We ran r2SCAN molecular dynamics on a recoiling Si atom in Si (Fd-3m) (bonded to 4 Si, 144-atom cell at 0 K, kicked along [0.83 -0.98 -1], 5° from pointing at a bonded neighbour, on a line that passes 0.2 Å from the Si atom 2.4 Å ahead, one trajectory after a recoil of 14.3 eV) and found that its kinetic energy of the struck atom (at 3.43 fs) is 13.22 eV, its kinetic energy of the struck atom (at 5.84 fs) is 10.64 eV, its kinetic energy of the struck atom (at 8.62 fs) is 5.87 eV, its kinetic energy of the struck atom (at 12.44 fs) is 0.91 eV, its kinetic energy of the struck atom (at 17.21 fs) is 0.27 eV and its kinetic energy of the struck atom (at 25.48 fs) is 0.75 eV.
We ran DFT (r2SCAN) on Nb at the coincidence interface of Cu(111) with β-Si3N4(0001) (most stable site, one solute atom per 0.50 nm², matched at 9:1 surface cells, rotated by 0°, Si3N4 strained by -0.3% and -0.3%) (remark: an idealized interface, with no sites tried inside the Si3N4) and found that its shortest Nb-N distance from the solute is 2.01 Å, its shortest Nb-Cu distance from the solute is 2.53 Å, its shortest Nb-Si distance from the solute is 2.62 Å, its Bader charge of the Nb solute is 1.30 e, its Hirshfeld magnetic moment of the Nb solute is 0.00 μB and its Voronoi volume of the Nb solute is 13.2 Å³.
When Fe at the Al position in Al2MgO4 spinel is calculated with DD-RSH-CAM (remark: this method missed its lab check on levels), the emission width at 300 K (hole capture at charge -1) is 0.80 eV.
When gaseous AsFBr2⁻ (doublet, anion of: dibromofluoroarsine) is calculated with ωB97X-D3(BJ), the Hirshfeld charge on the As atom is 0.17 e, the Hirshfeld charge on the F atom is -0.23 e, the Hirshfeld charge on each Br atom is -0.47 e, the Hirshfeld spin population on the As atom is 0.81, the Hirshfeld spin population on the F atom is 0.07 and the Hirshfeld spin population on each Br atom is 0.06.
We ran transition-state theory on optB88-vdW//r2SCAN+rVV10 on the reaction MoF6 → MoF5* + F* (with further changes of bonds) on bare (001) face of TiSi2 in the C54 structure (Strukturbericht notation) (in-plane cell area 1.57 nm², pressure of the gas 10 Pa) (remark: r2SCAN+rVV10 missed its lab check on sticking probabilities; a lower, reacted state exists; an upper limit; includes a rearrangement of the surface; no saddle was found; other bonds change too; the adsorbed molecule has a nearly broken bond; the slab has a lower form) and found that its log10 of the net rate per site in s⁻¹, ignoring competing reactions (150 °C) is 4.2, its log10 of the net rate per site in s⁻¹, ignoring competing reactions (250 °C) is 4.2, its log10 of the net rate per site in s⁻¹, ignoring competing reactions (350 °C) is 4.2 and its log10 of the net rate per site in s⁻¹, ignoring competing reactions (450 °C) is 4.1.
We ran r2SCAN ΔSCF on C on O's site next to interstitial H in alpha-Al2O3 (R-3c) (charge -1, atom: O with 4 Al at 1.80 to 2.08 Å, 2.6 Å from the defect) (remark: such values missed their lab check) and found that its core-level O 1s binding-energy shift (relative to the perfect crystal) is -0.87 eV, its initial-state part of the O 1s shift (relative to the perfect crystal) is -0.79 eV and its final-state (screening) part of the O 1s shift (relative to the perfect crystal) is -0.08 eV.
We ran DFT (LDA) on Hf0.5Zr0.5O2:Ba (Pca2₁, 3.12% cation-site substitution, 1.56% of O sites vacant for charge balance) ((111) film with εxx = εyy = -3% in the film plane, one quasirandom Zr16Hf15BaO63 supercell, monodomain, index 1 for the long axis, index 3 for the polarization direction relative to fluorite) (remark: not checked against measurements) and found that its piezoelectric constant e33 is -2.99 C/m², its piezoelectric constant e31 is -1.03 C/m², its piezoelectric constant e32 is -2.22 C/m², its piezoelectric constant e15 is -0.08 C/m² and its piezoelectric constant e24 is 0.75 C/m².
We ran r2SCAN ΔSCF on r2SCAN+rVV10 geometries on a C atom (bonded to H, 2 C and Hf; one of 8 alike) of intact adsorbed Hf(MeCp)2Me(OMe) on dried amorphous SiO2, with strained, exposed Si and 1.4 free OH per nm² (coverage 0.69 per nm²) (remark: not checked against measurements; one small patch, and a learned potential made the glass; the surface is metastable, as it has a lower form) and found that its core-level C 1s binding-energy shift (relative to C bonded to H, 2 C and Hf in gaseous Hf(MeCp)2Me(OMe), 1.41, 1.42 and 2.53 Å from its heavy neighbours) is -0.08 eV, its initial-state part of the C 1s shift (relative to C bonded to H, 2 C and Hf in gaseous Hf(MeCp)2Me(OMe), 1.41, 1.42 and 2.53 Å from its heavy neighbours) is 0.63 eV and its final-state (screening) part of the C 1s shift (relative to C bonded to H, 2 C and Hf in gaseous Hf(MeCp)2Me(OMe), 1.41, 1.42 and 2.53 Å from its heavy neighbours) is -0.71 eV.
We ran B2GP-PLYP-D3(BJ)//ωB97X-D3(BJ) on the gas-phase dissociative ionization e⁻ + Se(iPr) → Se⁺ + iPr + 2 e⁻ (remark: not checked against measurements) and found that its thermochemical threshold energy at 0 K is 12.13 eV.
When an O atom (bonded to 3 Ga at 1.83 to 2.03 Å) in amorphous Ga-Zn-O with Ga:Zn = 2:1 (undefected host, quenched structure no. 1) is calculated with DFT (r2SCAN) (remark: such values missed their lab check; a learned potential made the glass), the quadrupole coupling C_Q of ¹⁷O is 5.91 MHz and the field-gradient asymmetry η is 0.07.
We ran r2SCAN-D4//PBE0-D3(BJ) on the gas-phase reaction LiCp → Li + Cp (remark: not checked against measurements) and found that its bond dissociation enthalpy at 298 K is 342.9 kJ/mol.
We ran PBEsol ΔSCF on r2SCAN+rVV10 geometries on a Ru atom (bonded to 6 C, and to 3 Ir of the surface) of intact adsorbed RuCp2 on Ir(111) (clean surface) (θ = 0.98 nm⁻²) (remark: not checked against measurements; partly dissociated, with a bond stretched by over 18%; at best metastable, as a reacted form is lower; less sure for a transition metal in a compound) and found that its core-level Ru 3d5/2 binding-energy shift (relative to Ru bonded to 10 C in gaseous RuCp2, after adding the adsorbate-free surface's work function) is -0.33 eV.